Simulation summary

[r2SCAN+rVV10] Bi6 O12 Te1 (space group R-3, no. 148): formation energy per atom = -1.34 eV per atom
[r2SCAN+rVV10] tellurium pentoxide (Te2O5) (space group P2_1, no. 4): mass per unit volume = 5.76 g/cm3, signed distance to the hull of all other phases (positive above) = 1 meV atom⁻¹, cohesive energy = 3.82 eV per atom; vs expt.: density = 5.69 g/cm³